We ran r2SCAN on Al replacing Ge (Al(Ge)) (site 1 of 5) in monoclinic VMo3Ge5Si3 in Pm, monoclinic (site fraction 1/10) and found that its substitution energy is 0.07 eV.

We ran WC on the rhombohedral Nb4W3 (0001) surface in R-3m, rhombohedral (6.5 Å thick) and found that its work function is 3.66 eV.

We ran HISS on a freestanding sheet of InSbSe3 (remark: doubtful) and found that its electron affinity is 4.56 eV.

We ran r²SCAN+D3(BJ) on a neutral Ta vacancy (Vac(Ta)) (site 1 of 2) in rhombohedral Ta3V2C5 in R-3m, rhombohedral (40-atom supercell, elemental reference states) and found that its defect formation energy is 4.23 eV.

When tetragonal Rh5Cu in P4/mmm, tetragonal is calculated with HSE06 (remark: doubtful: it includes the strain energy of another functional's geometry), the energy of formation is 0.04 eV per atom.

When the monoclinic Al2Si2O7 (010) surface in P21/c, monoclinic (4.7 Å thick) is calculated with PBEsol, the electron affinity is 3.57 eV.

When Nb3Te4 in P63/m is calculated with vdW-DF2, the density of states within about 0.4 eV of the Fermi level is 0.471 states/eV per atom.

We ran r2SCAN on the hexagonal ordered Sc2Ga0.5Al0.5N (11-20) surface in P-6m2, hexagonal (8.0 Å thick) and found that its work function is 2.75 eV.